Simulation summary

Calculations on an In atom (bonded to 6 O; 3.91 Å from the defect) at interstitial H (charge +1; as a hydroxyl; nearest metals Zn at 2.5 Å, In at 2.6 Å, Zn at 2.7 Å, Ga at 2.9 Å and Zn at 2.9 Å) in amorphous 2:1:1 indium-gallium-zinc oxide with HSE06 on r2SCAN geometries (remark: such values missed their lab check, which had only other elements; a learned potential made the glass; includes a lasting rearrangement of the glass) yield a ¹¹⁵In NQCC (C_Q) of -321 MHz.